When C on Ga's site with added H near the interface of SiO2 on the polar faces of GaN (3.7 Å inside GaN from interface 1, SiO2/GaN on the (0001) Ga face) is calculated with TASK (remark: one site in one model; shallow levels aren't counted; the passivant doesn't stay bonded at the defect), the most stable defect charge state with the Fermi energy at the valence-band maximum of GaN is 2 e and the most stable defect charge when the Fermi energy is at the bottom of the GaN conduction band is 0.00 e.